Simulation summary

| formula | symmetry | case | theory | remark | result |
|---|---|---|---|---|---|
| otherwise bare AlAs(110) | - | reaction H2(g) + Cl* → H* + HCl(g) (exchange with a surface group; the molecule's H atom bonds to the surface group's Cl atom, and the rest of the molecule stays on the surface) at a surface Al atom, a neighbouring As bears H, 1.36 nm² cell | rev-vdW-DF2//r2SCAN+rVV10 | not checked against measurements; the products lie above the transition state; the saddle covers only part of the step | Ea from the adsorbed state 0.74 eV; ΔE‡ measured from the infinitely separated reactants 0.64 eV; overall kinetic barrier for reaction and desorption (largest cumulative climb between any state and a later one) 1.62 eV |
| cubic InP | F-43m | Cd_In-Cd_In, charge -1, spin 1/2, about C2v symmetry, nucleus: P with 2 In at 2.52 Å and 2 Cd at 2.60 Å, with the most spin | PBEsol on HSE06 geometries | probably depends on the cell's size | Voronoi spin population of the atom 0.178 electrons |
| Al0.75Sc0.25N in the layered hexagonal phase constrained to stay flat, with As replacing 8.33% of the anions | - | stress-free, one quasi-random Al36Sc12N44As4 cell | DFT-PBEsol | not checked against measurements | total energy difference with respect to the wurtzite phase 190.5 meV per formula unit |
| α-cristobalite SiO2(101) with a single-silanol surface concentration of 4.9 × 10¹⁴ cm⁻² | - | reaction O-Zr(MeCp)2(OMe)* + H2O → O-Zr(MeCp)2(OH)* + MeOH (co-reactant's ligand exchange; following O-H* + Zr(MeCp)2Me(OMe) → O-Zr(MeCp)2(OMe)* + CH4; the grafted Zr is bonded to one O of the surface), 1.63 nm² cell | r2SCAN+rVV10 | this method missed its lab check on barriers; a higher saddle may lie on the way | activation energy Ea measured from the adsorbed state 0.77 eV; energy of the activated complex with the isolated reactants taken as zero 0.26 eV; transition-state energy relative to the adsorbed products 0.69 eV |
| Mn-for-Ru substitution at the Σ7 (321)[-111] STGB of CsCl-type RuAl | - | substituting for Ru 2.9 Å from the boundary plane, one solute atom per 1.00 nm² | DFT-r2SCAN | not checked against measurements | energy change on moving the solute from a substitutional site in bulk RuAl to the segregation site 0.00 eV |
| WSi2 (tungsten silicide) | I4/mmm | W_Si antisite paired with an Si interstitial, lowest such form found | DFT-r2SCAN | - | Ω_rel (supercell size: 300 sites) 27.9 Å3 |
| clean Ru(0001) | - | band of the C-H stretch of CH3 bonded to N (the highest in wavenumber of 3 such; 2 modes per cell) at the reacting site after the step SiMe3* → SiMe2* + Me* (earlier: SiMe3(NMe2) dissociates at its bond to NMe2), 1.0 nm² cell | rev-vdW-DF2 | the product may have lower forms | average interatomic distance in the bonds that stretch 1.109 Å |
| gaseous GeClBr | - | name: bromochlorogermylene | binary-encounter-Bethe (BEB) theory on G0W0 levels//ωB97X-D3(BJ) | not checked against measurements | electron energy E_max at peak ionization cross section 60 eV |
| the reaction SiH2Cl2* → SiHCl2* + H* on Ru/Si-terminated CsCl-type RuSi(110) precovered with 7.2 Cl per nm² | - | 0.97 nm² cell | rev-vdW-DF2 | this method missed its lab check on clean surfaces' barriers; the surface itself rearranges | transition-state energy relative to the gas-phase reactant -0.24 eV; coverage-induced shift of the transition-state energy from its clean-surface value, both relative to the gas phase 1.16 eV |
| gas-phase dissociative electron attachment e⁻ + La(OH)(OiPr)2 → La(OH)(OiPr)⁻ + OiPr | - | - | B2GP-PLYP-D3(BJ)//ωB97X-D3(BJ) | not checked against measurements | thermochemical threshold at 0 K 4.12 eV |
| amorphous In-Ga-Zn-O (In:Ga:Zn = 2:1:1) | - | O atom (bonded to 2 In and 2 Zn; 3.28 Å from the defect) at interstitial H (charge -1; as H on metal; nearest metals In at 1.8 Å, Ga at 1.9 Å, Ga at 2.7 Å, Ga at 3.2 Å and In at 3.2 Å) | DFT-r2SCAN | such values missed their lab check; a learned potential made the glass; the structure isn't a minimum in HSE06; usually not the lowest form at this charge; includes a lasting rearrangement of the glass; the sign means little, as η is near 1 | ¹⁷O quadrupole coupling C_Q (eQV_zz/h) 2.04 MHz; asymmetry parameter η of the electric field gradient tensor 0.96 |
| alpha-Al2O3 | R-3c | interstitial N, charge +3, no free-carrier scattering, 1e20 defects/cm³, averaged over directions | PBEsol (partly with r2SCAN force constants) + T-matrix and Boltzmann transport | the same calculation in r2SCAN missed its lab check on dopants that give free carriers; the defect's scattering is probably a little low | lattice thermal conductivity (T = 300 K, boundary mean free path Λb = 20 nm) 9.53 W m-1 K-1; lattice thermal conductivity (T = 300 K, boundary mean free path Λb = 100 nm) 14.7 W m-1 K-1; lattice thermal conductivity (T = 300 K, boundary mean free path Λb = 1000 nm) 21.8 W m-1 K-1 |